Simulation summary

| compound | space group | system | method | remark | result |
|---|---|---|---|---|---|
| hexagonal K$_{3}$BaSbTe | P$\bar{6}$m2, #187 | - | r2SCAN+rVV10, Reuss's bound at 300 K | - | vdW-corrected r2SCAN Reuss bound on the bulk modulus at T = 300 K 18.5 GPa |
| KLaTe2 | P-3m1 | - | HSE06 | - | calculated VBM–CBM gap 2.2 eV |
| tetragonal PtSO$_{4}$ | P4$_{2}$/m, #84 | - | r2SCAN | - | formation energy from the elements -1.0 eV/atom |
| monoclinic Rh$_{2}$SiP | P2$_{1}$/m, #11 | - | PBEsol | - | calculated density 8.06 g/cm³; DOS(E$_{F}$) 0.16 per eV per atom |
| trigonal PbI | P$\bar{3}$m1, #164 | - | rev-vdW-DF2 | - | calculated density 7.28 g/cm³; formation energy ΔE$_{cp}$ relative to the most competing phases 363 meV per atom; DOS(E$_{F}$) 0.41 per eV per atom |
| orthorhombic NaTbSiO$_{4}$ | Pnma, #62 | - | r2SCAN | - | formation energy from the elements -3.2 eV/atom |
| rhombohedral CuSbTe$_{2}$ | R3m, #160 | - | HSE06 | - | atomic volume 29 A^3/atom |
| orthorhombic ReTc | Pmma, #51 | - | phonons alone in PBEsol, at 300 K | - | electron MFP at 300 K 4.5 nm |
| orthorhombic W$_{2}$MoMn$_{3}$B$_{4}$ | Amm2, #38 | - | r2SCAN | - | net magnetization 0.0 μB per atom |
| Na14F13 | Fm-3m | - | r2SCAN with independent particles and HSE06's gap | - | spread in the absorption edge across light polarizations 0.00 eV; optical absorption coefficient α at 589 nm 0.00 per μm |
| rhombohedral NaBi$_{2}$InO$_{6}$ | R3, #146 | - | r2SCAN | - | shear modulus G 50.2 GPa; modulus of elasticity 130 GPa |
| rhombohedral RbInMo$_{2}$O$_{8}$ | R$\bar{3}$, #148 | temperature: 300 | Boltzmann equation in r2SCAN | - | lattice thermal conductivity (κ$_{xx}$ + κ$_{yy}$ + κ$_{zz}$)/3 at 300 K in r2SCAN 1.09 W/(m·K) |
| tetragonal Pd$_{9}$Hg$_{2}$Pb | I4mm, #107 | - | r2SCAN | - | calculated VBM–CBM gap 0.0 eV |
| tetragonal LiGa$_{3}$Sb$_{2}$Se$_{2}$ | P$\bar{4}$m2, #115 | - | HSE06 | - | calculated VBM–CBM gap 0.7 eV |
| ScMgAu3 | I4mm | - | r2SCAN | - | atomic volume 18 A^3/atom |
| SrNi2P2 | P4/mmm | - | r2SCAN | the magnetic order is undecided | net magnetization 0.1 μB per atom |
| monoclinic CsSbN$_{2}$ | C2/c, #15 | - | r2SCAN | - | calculated VBM–CBM gap 1.8 eV |
| cubic Mg$_{3}$In | Fm$\bar{3}$m, #225 | - | r2SCAN | - | calculated density 3.50 g/cm³; cohesive energy per atom 1.94 eV/atom; DOS(E$_{F}$) 0.344 per eV per atom |
| triclinic Sc$_{16}$O$_{21}$ | P$\bar{1}$, #2 | - | r2SCAN | - | calculated density 3.68 g/cm³; formation energy ΔE$_{cp}$ relative to the most competing phases 42 meV per atom; cohesive energy per atom 6.96 eV/atom |
| monoclinic NaAg$_{2}$BiCl$_{6}$ | C2/m, #12 | - | r2SCAN+rVV10 | - | calculated density 4.37 g/cm³; formation energy ΔE$_{cp}$ relative to the most competing phases 17 meV per atom; cohesive energy per atom 2.94 eV/atom |
| trigonal AgNbCl$_{6}$ | P312, #149 | - | r2SCAN+rVV10 | - | net magnetization 0.0 μB per atom |
| cubic YPt$_{3}$H | Pm$\bar{3}$m, #221 | - | r2SCAN | - | net magnetization 0.0 μB per atom |
| cubic RuOsAl$_{2}$ | Fm$\bar{3}$m, #225 | - | r2SCAN | - | calculated density 10.72 g/cm³; formation energy ΔE$_{cp}$ relative to the most competing phases 21 meV per atom; cohesive energy per atom 5.98 eV/atom; DOS(E$_{F}$) 0.69 per eV per atom |
| orthorhombic SbAsF$_{6}$ | Fdd2, #43 | - | r2SCAN | - | lowest eigenvalue of the piezoelectric strain tensor d$_{3jk}$ (field along polar axis 3) -22.3 pC/N; max. thickness-shear k² 45.6 %; highest e$_{31}$,f of a substrate-clamped film 0.59 C/m²; maximum piezoelectric energy-harvesting FOM (e$_{31}$,f)²/(ε_0ε_r) 6.0 GPa |
| Pa14Ni8Cu42Al | P-6 | - | r2SCAN | - | calculated density 11.01 g/cm³; formation energy ΔE$_{cp}$ relative to the most competing phases 25 meV per atom; cohesive energy per atom 4.63 eV/atom; DOS(E$_{F}$) 0.64 per eV per atom |
| monoclinic Na$_{2}$SnO$_{2}$ | C2/c, #15 | - | DD-RSH-CAM with spin-orbit coupling | - | calculated minimum direct energy gap less the fundamental gap with the dielectric-dependent range-separated hybrid DD-RSH-CAM 0.31 eV |
| monoclinic NaOH·2H$_{2}$O | Cm, #8 | - | r2SCAN+rVV10 | - | formation energy from the elements -1.2 eV/atom |
| rhombohedral LaBiMn$_{2}$O$_{6}$ | R3, #146 | - | r2SCAN | - | calculated VBM–CBM gap 0.0 eV |
| cubic ScZr | Pm$\bar{3}$m, #221 | - | r2SCAN | the magnetic order is undecided | largest local moment 0.37 μ_B; spontaneous magnetization 0.00 T; absolute value of the spin polarization at E$_{F}$ 0.0 %; energy of the lowest non-ferromagnetic order relative to the ferromagnetic state -3 meV per magnetic atom |
| tetragonal BeZnSn$_{2}$As$_{4}$ | I$\bar{4}$, #82 | - | r2SCAN | - | formation energy from the elements -0.2 eV/atom |
| Hf3TcNi2Sb3 | Imm2 | - | r2SCAN | - | formation energy from the elements -0.6 eV/atom |
| tetragonal Rb$_{3}$Tl$_{2}$Cl$_{5}$ | P4/mmm, #123 | - | a fit to the RPA's screening (on r2SCAN's bands) | - | screening parameter 1.25 Å⁻¹ |